| formula | space group | method | net magnetic moment μ [μB/atom] |
|---|---|---|---|
| Ra2Mn3CuAs3Te | P4/nmm | r²SCAN | 0.00 |